{"compound": "TaRb2Cl6", "space_group": "I4/mmm, tetragonal", "method": "r²SCAN+rVV10", "current spin polarization along the optimal direction [%]": 0.0, "largest altermagnetic splitting between spin-up and spin-down bands [eV]": 0.00, "average altermagnetic spin splitting [eV]": 0.000}